With r2SCAN+rVV10, we obtain for C9H12ClN [P-1] a C11 of 22.6 GPa, a C12 of 10.3 GPa, a C13 of 6.5 GPa, a C22 of 16.9 GPa, a C23 of 6.7 GPa and a C33 of 29.2 GPa.
Calculations on SiTe3 [Pnma] with r2SCAN+rVV10 (remark: elastically unstable) yield a C11 of 37.4 GPa, a C12 of 7.0 GPa, a C13 of 4.7 GPa, a C22 of 76.5 GPa, a C23 of 3.6 GPa and a C33 of 24.4 GPa.
With r2SCAN, we obtain for Ta2PdPt intermetallic [Cmmm, #65] a C11 of 444 GPa, a C12 of 172 GPa, a C13 of 112 GPa, a C22 of 407 GPa, a C23 of 169 GPa and a C33 of 449 GPa.
With r2SCAN, we obtain for PbWO3(SeO3) [P-1] a C45 of 1.8 GPa, a C46 of 6.5 GPa and a C56 of 2.0 GPa.
Calculations on manganese(II) thiocyanate (Mn(SCN)2) [C2/m, #12] with r2SCAN+rVV10 yield a C44 of 10.6 GPa, a C55 of 3.8 GPa, a C66 of 13.1 GPa, a C15 of 0.0 GPa, a C25 of 1.1 GPa and a C35 of 0.7 GPa.
With r2SCAN+rVV10, we obtain for YPSe3S [P-1] a C24 of -1.4 GPa, a C25 of -0.1 GPa, a C26 of 5.2 GPa, a C34 of 3.7 GPa, a C35 of -1.1 GPa and a C36 of 0.7 GPa.
With r2SCAN+U, we obtain for LiFeSi2O6 [P21/c] a C46 of -4.5 GPa.
Calculations on iron tetrafluoride (FeF4) [P21/c, #14] with r2SCAN+U+rVV10 yield a C11 of 34.8 GPa, a C12 of 14.8 GPa, a C13 of 18.8 GPa, a C22 of 58.4 GPa, a C23 of 41.0 GPa and a C33 of 62.4 GPa.
Calculations on Ba4AgSb3O12 [Im-3m, #229] with r2SCAN yield a C11 of 222 GPa, a C12 of 81.8 GPa and a C44 of 60.9 GPa.
Calculations on orthorhombic tungsten diphosphide with r2SCAN yield a C44 of 165 GPa, a C55 of 162 GPa and a C66 of 136 GPa.
With r2SCAN, we obtain for LiHo3Ge2O8F2 [C2/c, #15] a C44 of 66.0 GPa, a C55 of 75.4 GPa, a C66 of 68.2 GPa, a C15 of -7.1 GPa, a C25 of -18.9 GPa and a C35 of -7.3 GPa.
Calculations on ordered Y3CTe0.5S1.5 [C2/m, #12] with r2SCAN yield a C11 of 148 GPa, a C12 of 39.6 GPa, a C13 of 59.5 GPa, a C22 of 183 GPa, a C23 of 61.9 GPa and a C33 of 152 GPa.
With r2SCAN, we obtain for Zr5Ru4Pt intermetallic [P4/mmm, #123] a C11 of 304 GPa, a C12 of 103 GPa, a C13 of 167 GPa, a C33 of 211 GPa, a C44 of 60.6 GPa and a C66 of 59.6 GPa.
With r2SCAN, we obtain for FePdGa2 intermetallic [P4/mmm, #123] a C11 of 197 GPa, a C12 of 106 GPa, a C13 of 111 GPa, a C33 of 198 GPa, a C44 of 73.1 GPa and a C66 of 84.5 GPa.
With r2SCAN+rVV10, we obtain for C8H16Ba2O14 [P-1, #2] a C11 of 35.8 GPa, a C12 of 23.2 GPa, a C13 of 29.2 GPa, a C22 of 62.2 GPa, a C23 of 30.2 GPa and a C33 of 90.6 GPa.
Calculations on SrMg2Zn intermetallic [Cmcm, #63] with r2SCAN yield a C11 of 41.8 GPa, a C12 of 29.7 GPa, a C13 of 29.7 GPa, a C22 of 40.9 GPa, a C23 of 12.4 GPa and a C33 of 58.9 GPa.